{"formula": "zirconium", "sg": "P6₃/mmc, hexagonal", "case": "interstitial hydrogen diffusion, H in 3-fold Zr coordination at the rate-determining saddle point for three-dimensional diffusion", "xc": "r2SCAN meta-GGA", "remark": "rough, from a coarse k-mesh", "V_rel [Å3]": 4.1}
{"formula": "AlN(0001) surface terminated by NH₂ on three quarters of the top Al and by NH₃ on the remaining quarter", "case": "reaction N-H* + HfCp2Cl2 → N-Hf(C5H5)2Cl* + HCl (HfCp2Cl2 = dichlorobis(cyclopentadienyl)hafnium), A = 1.00 nm², P = 10 Pa", "xc": "transition-state theory on r²SCAN+rVV10", "remark": "this method missed its lab check on sticking probabilities; a higher saddle may lie on the way; an upper limit; the polar slab has an unscreened field", "Arrhenius Ea of the reaction from the adsorbed state at 250 °C [eV]": 1.74, "log10 A (s⁻¹), reaction from the adsorbed state, 250 °C": 12.4, "log10 of the forward rate constant from the adsorbed state (s⁻¹) at 250 °C": -4.4, "log10 of the reactive sticking probability at 250 °C": -16.6}